Simulation summary

| Formula | Method | Nearest-neighbour Hf_ads–N_surf distance [Å] | Shortest Hf_ads–Hf_surf distance [Å] | Nearest-neighbour C_ads–Hf_surf distance [Å] | Nearest-neighbour H_ads–Hf_surf distance [Å] | Length of the longest Hf-C bond within the adsorbed species [Å] | Longest carbon-carbon bond length in the adsorbate [Å] |
|---|---|---|---|---|---|---|---|
| Hf(MeCp)2(CH3) adsorbed on Hf/N-terminated HfN(100) | rev-vdW-DF2 | 2.36 | 3.37 | 2.44 | 2.23 | 2.65 | 1.49 |